First-principles data

r2SCAN gives trigonal S2TeZn3 (P3m1, No. 156) ((0001) in-plane biaxial strain of -1.5%) a calculated band gap of 0.70 eV.

BLYP predicts that hexagonal MoPt3Ru3Ta (P-6m2, No. 187) has a calculated band gap of 0.00 eV.

M08-SO predicts that tetragonal HfO4Sn (I-4m2, No. 119) ((110) in-plane biaxial strain of -0.8%) has a calculated band gap of 7.77 eV.

HSE06 predicts that K2CdFCl3 (Immm) has a calculated band gap of 4.99 eV.

r2SCAN gives monoclinic Cd2HgMgS4 (Pm, No. 6) a calculated band gap of 1.51 eV.

HSE06 gives orthorhombic CuKS (Cmcm, No. 63) a calculated band gap of 1.62 eV.

HSE03 predicts that Mg2HfTiAg8 (Immm) has a calculated band gap of 0.00 eV.

r2SCAN gives orthorhombic C4Ti3Zr (Cmmm, No. 65) a calculated band gap of 0.00 eV.

AM05+SOC predicts that trigonal Ag2Sc3 (P-3m1, No. 164) has a calculated band gap of 0.00 eV.

HSE12s predicts that Zr2Cd3 (P4/nmm) has a calculated band gap of 0.00 eV.

SCAN gives CaBa3 (Fm-3m) a calculated band gap of 0.00 eV.

MN15-L predicts that monoclinic CdSSe5Zn5 (Pm, No. 6) has a calculated band gap of 1.96 eV.